Computed values

Task: estimate the r2SCAN+rVV10 result for Y3Se2S2 in C2/m, monoclinic.
Answer: color coordinate L* 42, CIELAB a* (+ red, − green) 0.00, b* -15 and chroma (C*ab) 15

Q: What does DFT (r2SCAN) give for Rh3NiB3 in R-3, rhombohedral?
A: The color coordinate L* is 75, the CIELAB a* (+ red, − green) is 0.00, the b* is 3 and the chroma (C*ab) is 3.

Task: estimate the r2SCAN+rVV10 result for AgSr2As in Amm2, orthorhombic.
Answer: color coordinate L* 69, CIELAB a* (+ red, − green) 4, b* 6 and chroma (C*ab) 8

Q: What does DFT (r2SCAN) give for BaPd8P4 in I4/m?
A: The color coordinate L* is 79, the CIELAB a* (+ red, − green) is -1, the b* is 15 and the chroma (C*ab) is 15.

Q: What does DFT (r2SCAN) give for Sc2IrGe3 in Cm?
A: The color coordinate L* is 79, the CIELAB a* (+ red, − green) is 1, the b* is 1 and the chroma (C*ab) is 1.

Task: estimate the DFT (r2SCAN) result for BaPt2Zn in R-3m.
Answer: color coordinate L* 73, CIELAB a* (+ red, − green) -2, b* 4 and chroma (C*ab) 5

Q: What does DFT (r2SCAN) give for ScPdAuIn in F-43m?
A: The color coordinate L* is 72, the CIELAB a* (+ red, − green) is 16, the b* is 12 and the chroma (C*ab) is 20.

Q: What does DFT (r2SCAN) give for Ga7Ag2La3 in R-3m, rhombohedral?
A: The color coordinate L* is 83, the CIELAB a* (+ red, − green) is -1, the b* is 0.00 and the chroma (C*ab) is 1.